Computed values

LDA gives rhombohedral NaGeP (R3m) (remark: without LO-TO splitting) a highest-frequency Γ mode without LO–TO splitting of 370 cm⁻¹.
HSE06 gives PdNi2InSb (P3m1) (at 7.5 GPa) an average volume per atom of 15 Å3/atom.
WC predicts that tetragonal WO3 (tungsten trioxide) (P-421m) (-1.5% equibiaxial strain in (001)) has a strain-induced change in total energy of 6.240 meV/atom and a mean in-plane normal stress in the tension-positive convention of -4.126 GPa.
HSE06 predicts that CaGa2Se4 (P-42m) (remark: without LO-TO splitting) has a highest-frequency Γ mode without LO–TO splitting of 282 cm⁻¹.
PET-MAD-S 1.6 (machine-learned potential) gives tetragonal YScCdAg (P4mm) an elastic tensor component C44 of 40.12 GPa, a Poisson's ratio νH in the Hill approximation of 0.300, a longitudinal sound speed in the polycrystalline material of 4.105 km s⁻¹, a polycrystalline transverse sound velocity of 2.195 km s⁻¹ and a ΘD (elastic) of 257.2 K.
LDA gives tetragonal Ca2RhAuN (P4/mmm) an average volume per atom of 18 Å3/atom.
MACE-MPA-0 (machine-learned potential) gives tetragonal MgHfGa6 (P4/mmm) (remark: without LO-TO splitting) a highest-frequency Γ mode without LO–TO splitting of 227 cm⁻¹.
HSE06 predicts that RuNi2Cu (P-6m2) (-1.5% uniaxial strain along [1-100]) has a density of states within about 0.2 eV of the Fermi energy of 0.626 states/eV per atom and a mean magnitude of the group velocity on the Fermi surface of 5.032 10⁵ m/s.
HSE06 gives rhombohedral Li2TlAsI6 (R-3) a calculated bandgap of 2.6 eV.
r²SCAN gives orthorhombic La2Ni3PdAs4 (C222) (remark: doubtful: the cell and its end members may not have kept one structure) a mixing energy relative to LaNi2As2 and LaPd2As2 in the I4/mmm structure of 18.90 meV/atom.
DD-r2SCANH predicts that rhombohedral PtSn3S8 (R-3m) has a calculated min. direct gap of 2.215 eV.
r²SCAN predicts that hexagonal Sr2NiCuSb2 (P-6m2) (remark: doubtful) has a c-axis unscreened plasma energy of 0.547 eV and a (ρλ)_c of 200.0 10⁻¹⁶ Ω m².